First-principles data

At the hybrid DFT (HSE06) level, zinc-site vanadium in HgZn2S3 (Fdd2) (site at 0 0 1.0, multiplicity 8, Wyckoff letter a) shows a transition level above valence band (+1/0) of 1.70 eV and a transition level below conduction band (+1/0) of 0.40 eV.

At the DFT (r2SCAN) level, Sc_Hf in HfO2 (Pca21) shows a transition level above valence band (0/-1) of 0.07 eV.

At the DFT (r2SCAN) level, the (103) surface of LaMnCoGe2 (I-4m2) (ending in Co over Ge) shows a work function of 3.90 eV.

According to r²SCAN with HSE06 band edges, V_Si in Ca3Si8P14 (P21/c) (Wyckoff position 4e at (0.08, 0.19, 0.46)) (remark: further charges may be stable) has a unpaired electrons (charge +1) of 1 and a unpaired electrons (charge 0) of 0.00.

At the DFT (r2SCAN) level, the (111) surface of BaCF (C2/m) (ending in F over Ba) shows a surface energy of 0.34 J/m².

According to r²SCAN with HSE06 band edges, N on S's site in KAuS5 (Ibam) (site 8j at 0.07 0.16 0, in the growth that favours it most) has a formation energy with Fermi level at valence band top (charge +1) of 1.86 eV, a formation energy with Fermi level at valence band top (charge 0) of 2.83 eV and a formation energy with Fermi level at valence band top (charge -1) of 4.41 eV.

At the hybrid DFT (HSE06) level, V_Si-mediated Bi_Si diffusion in 3C-SiC (1- charge state, unpaired electrons: 2) (remark: The final single points moved r2SCAN's barrier by +0.19 eV, so it depends on the k-points, or on which electronic state a run finds; At the lowest form or the saddle a carrier is only weakly bound, and spreads over much of the supercell; In HSE06 the form with 0 unpaired electrons is 0.09 eV lower, and its own barrier is 4.93 eV) shows a migration barrier (in all three dimensions) of 4.59 eV and a top of the highest hop in which the guest moves of 3.24 eV.

According to r²SCAN+rVV10, chalcopyrite ZnSnAs2(110) surface (As termination above ZnSn) has a tensile surface stress averaged over directions of 0.6 N/m.